Calculations on a free-standing (100) film of 6 cation layers cut from antipolar orthorhombic (Pbca) Hf0.5Zr0.5O2 (indexed on a 10.0 × 5.2 × 5.1 Å cell, Hf and Zr in alternate planes, 2×1 cell, bare) with r2SCAN+rVV10 (remark: not checked against measurements) yield an in-plane polar displacement of cations relative to anions at the film centre (magnitude) of 0.052 Å and an out-of-plane polar displacement of cations relative to anions at the film centre (magnitude) of 0.000 Å. With r2SCAN+rVV10, we obtain for a freestanding ZrO2 membrane with (-101) faces and 8 cation layers, derived from the monoclinic P21/c polymorph (2-by-1 cell, both faces clean) (remark: not checked against measurements) an in-plane polar displacement of cations relative to anions at the film centre (magnitude) of 0.040 Å and an out-of-plane polar displacement of cations relative to anions at the film centre (magnitude) of 0.000 Å. With r2SCAN+rVV10, we obtain for a substrate-free HfO2 film 8 cation layers thick, cut parallel to the (100) plane of the tetragonal P42/nmc crystal (both surfaces with 3 × (2 F in place of one O) per 37 Å² cell each, indexed to a 3.6 Å × 3.6 Å × 5.2 Å cell) (remark: not checked against measurements; it may have no barrier to the lower form; only metastable) an in-plane polar displacement of cations relative to anions at the film centre (magnitude) of 0.066 Å and an out-of-plane polar displacement of cations relative to anions at the film centre (magnitude) of 0.025 Å. With r2SCAN+rVV10, we obtain for an unsupported (110) slab of rutile TiO2 (space group P42/mnm) containing 4 cation layers (under +2% biaxial strain, clean surfaces) (remark: not checked against measurements) an in-plane polar displacement of cations relative to anions at the film centre (magnitude) of 0.094 Å and an out-of-plane polar displacement of cations relative to anions at the film centre (magnitude) of 0.000 Å. With r2SCAN+rVV10, we obtain for a freestanding 5-cation-layer (010) slab cleaved from bulk C2/m β-Ga2O3 (indices defined for lattice constants 12.2, 3.0, 5.8 Å, nothing adsorbed) (remark: not checked against measurements; it may have no barrier to the lower form; only metastable) an in-plane polar displacement of cations relative to anions at the film centre (magnitude) of 0.065 Å and an out-of-plane polar displacement of cations relative to anions at the film centre (magnitude) of 0.010 Å.